Calculated properties

crystal  theory  isotropic shear modulus [GPa]  isotropic Young's modulus [GPa]  isotropic Poisson's ratio  elastic constant C11 [GPa]  elastic constant C12 [GPa]  elastic constant C13 [GPa]  experimental value
rock-salt RbF  LDA  16.6  43.5  0.311  82.7  16.2  16.2  shear modulus = 13 GPa (rocksalt), Young's modulus = 33.35 GPa (NaCl structure, polycrystal, 298 K, Voigt-Reuss-Hill average of single-crystal constants, from single-crystal elastic constants), Poisson's ratio = 0.299 (NaCl structure, polycrystal, 298 K, Voigt-Reuss-Hill average of single-crystal constants, from single-crystal elastic constants), C11 = 55.25 GPa (NaCl structure, single crystal, 298 K, adiabatic, ultrasonic), C12 = 13.5 GPa